Calculated properties

Compound & Space group & Case & Functional & Remark & Result \\
\hline
CeC$_3$O$_6$H$_3$ & No. 160 & neutral lithium at an interstitial site ($\mathrm{Li_{i}}$), 26-atom simulation cell & HSE06 hybrid DFT & - & net spin moment of the cell 3 μB; largest spin moment on one atom 1.029 μB \\
ZrCo4Ge6 & I-42m & - & SevenNet-l3i5 (machine-learned potential) & - & lowest optical phonon at the zone centre (negative if imaginary) 75.62 cm⁻¹ \\
Al$_5$P$_4$Sb & No. 8 & neutral aluminum-site vacancy (VAl) (site 3 of 5), 50-atom simulation cell & DFT (PBEsol) & doubtful & calculated widest gap near the Fermi level 0.400 eV \\
Zn$_3$CdS$_2$Te$_2$ & No. 6 & neutral zinc-on-sulfur antisite (ZnS) (next to 1 Cd and 3 Zn), 32-atom simulation cell & AM05 & - & calculated gap between filled and empty levels 0.000 eV \\
AgCrTe2 & R-3m & (11-20) surface, 7.9 Å film & DFT (PBEsol) & - & surface energy 0.4 J/m2 \\
In$_6$Au$_5$Sb$_4$ & No. 1 & neutral gold-site vacancy (VAu) (site 5 of 5), 30-site supercell, all Δμ = 0 relative to the elemental phases & r2SCAN meta-GGA & - & formation energy 1.0 eV \\
Pb$_2$Na$_2$S$_3$ & No. 12 & - & DFT (PBEsol) & - & electron effective mass 0.49 m_e \\
GaCu$_2$Zr & No. 225 & silicon dopant on a gallium site (SiGa), site fraction 1/8 & HSE06 hybrid DFT & - & substitution energy 0.6 eV \\